Within HSE, the (010) surface plane of yttrium tungsten nitride YWN₃ in Ama2 (film thickness 21.7 Å) is found to have a surface energy σ of 1.00 J/m². Within GGA-PBEsol, the (010) surface plane of MnSnSb₂O₈ in Cmmm (film thickness 3.4 Å) (remark: not the ground state) is found to have a surface energy σ of 0.74 J/m². Within PET-OMAD-S (machine-learned potential), the (100) surface plane of Y₂ScAu intermetallic in Imm2 (film thickness 5.4 Å) is found to have a surface energy σ of 1.21 J/m². Within HSEsol, the (110) surface plane of Ir₄Zn₅ intermetallic in I4/mmm (film thickness 22.5 Å) (remark: doubtful: it includes the strain energy of another functional's geometry) is found to have a surface energy σ of 2.71 J/m². Within HSE, the (100) surface of HfZr4C4 in I4/m (11.1 Å film) (remark: doubtful: it includes the strain energy of another functional's geometry) is found to have a surface energy σ of 2.35 J/m². The (110) surface plane of Y₅RhPd₄ intermetallic in P4/mmm (film thickness 9.8 Å) was studied in PET-OMat-S (machine-learned potential), where its surface energy σ equals 0.91 J/m². Within MACE-MPA-0 (machine-learned potential), the (112̄0) surface plane of Ba₂Rh₂Zn intermetallic in R3̄m (film thickness 6.7 Å) is found to have a surface energy σ of 0.52 J/m². The (110) surface of IrCo2Ni2Al5 in P4mm (4.1 Å film) was studied in PET-OMat-S (machine-learned potential), where its surface energy σ equals 1.84 J/m². The (112̄0) surface plane of BaRhZn₂ intermetallic in R3m (film thickness 4.4 Å) was studied in GGA-PBEsol, where its surface energy σ equals 0.80 J/m². The (001) surface plane of FeIr₂Ni₈ intermetallic in C2/m (film thickness 10.9 Å) was studied in r²SCAN, where its surface energy σ equals 2.78 J/m². The (101) surface of NbIr in P4/mmm (9.1 Å film) was studied in MS-B86bl (remark: doubtful: it includes the strain energy of another functional's geometry), where its surface energy σ equals 2.52 J/m². The (010) surface plane of Hf₂NbAl intermetallic in Cmcm (film thickness 9.9 Å) was studied in HSE (remark: doubtful: it includes the strain energy of another functional's geometry), where its surface energy σ equals 2.24 J/m².